Formula  Theory  Remark  Further energy gain over its best ordinary site (at a site where it displaces an atom of the sheet, at coarser settings) [eV]
single B atom on free-standing monolayer 1H-MoS2 with O substituting one S in the top layer  r²SCAN+rVV10  not checked against measurements  1.49
one Se atom on free-standing graphene with a divacancy whose 4 rim atoms each carry one H  r²SCAN+rVV10  not checked against measurements  0.23